Computed values

| compound | symmetry | system | theory | remark | result |
|---|---|---|---|---|---|
| amorphous In-Ga-Zn oxide (In:Ga:Zn = 10:1:1) | - | In atom (bonded to 5 O; 2.57 Å from the defect) at interstitial H (charge +1; as a hydroxyl; nearest metals In at 2.5 Å, In at 2.6 Å, In at 2.6 Å, In at 2.8 Å and In at 3.1 Å) | LAK on r2SCAN geometries | such values missed their lab check, which had only other elements; a learned potential made the glass; includes a lasting rearrangement of the glass | ¹¹⁵In quadrupole coupling C_Q (eQV_zz/h) 340 MHz |
| V | Im-3m, No. 229 | tensile axis ∥ [111], all other σij = 0 | DFT (PBEsol) | past the first instability in r2SCAN | true tensile stress at 27.5% strain 30.0 GPa; true tensile stress at 30% strain 31.9 GPa; true tensile stress at 32.5% strain 33.4 GPa; true tensile stress at 35% strain 34.3 GPa; true tensile stress at 37.5% strain 34.3 GPa; true tensile stress at 40% strain 33.3 GPa |
| amorphous indium-zinc oxide (1:1 In:Zn) | - | In atom (with a share of the trapped electrons; neighbours O at 2.08, 2.11, 2.45 and 2.55 Å; nearest metal Zn at 2.55 Å; 1.84 Å from the defect) at an O vacancy (charge 0; the missing O was bonded to 1 In and 2 Zn; nearest metals Zn at 1.7 Å, In at 1.8 Å, Zn at 2.3 Å, Zn at 3.4 Å and Zn at 3.5 Å) | HSE06 ΔSCF on r2SCAN geometries | not checked against measurements; a learned potential made the glass; the structure isn't a minimum in HSE06 | In 3d XPS binding energy shift vs. the mean over In atoms in the defect-free film -0.64 eV |
| intermediate in the aqueous oxidation of the Si-H bond of Si(OSiH3)(SiH3)2-H (a cluster model of silicon's native oxide) by H2O2 with HF | - | 3 further explicit waters, etchant at 1 mol/L, its parts already together, multistep oxidation; at this point: adduct | B3LYP-D4/C-PCM | - | interatomic distance r(Si-H) for the bond to the departing group 1.481 angstrom |
| ZrN(100), starting from the clean surface, with 2.4 N per nm² each exchanged for 3 Cl | - | reaction N(surface) + 3/2 Cl2(g) → 3 Cl(surface) + 1/2 N2(g), 0.84 nm² supercell | rev-vdW-DF2//r2SCAN+rVV10 | not checked against measurements | avg. reaction energy, zero to current coverage -5.57 eV |
| w-AlN | - | Li_Al-B_Al associate, charge -1, spin 1/2, about C1 symmetry, nucleus: Al with 4 N at 1.86 to 1.96 Å, 1.96 Å from the atom with the most spin | DD-PBE0 on HSE06 geometries | the isotropic part lacks core polarization | isotropic component of the aluminum-27 hyperfine interaction -23.6 MHz; b(²⁷Al) = (A∥ − A_iso)/2 1.01 MHz |
| gaseous MoCpMe2 | - | name: (cyclopentadienyl)dimethylmolybdenum | binary-encounter-Bethe (BEB) theory on G0W0 levels//ωB97X-D3(BJ) | not checked against measurements; a ground state's spin is unsure | peak electron-impact total ionization cross section (TICS) 25.7 Å²; electron impact energy at maximum σ_ion 68 eV |
| interstitial O near the interface of amorphous Al2O3 on amorphous InGa3Zn2O8 | - | 6.9 Å into the amorphous InGa3Zn2O8 from interface 2, bonded to 2 O at charge +2, bonded to 1 Ga + 2 In at charge -2, Fermi level at the VBM of amorphous InGa3Zn2O8, against O2 molecules | HSE06 hybrid DFT | one site in one model; includes a wider rearrangement of the stack; the defect moves or rebonds away from this site; its depth differs with its charge; not checked against measurements | formation energy of the defect with charge q = -2 4.56 eV |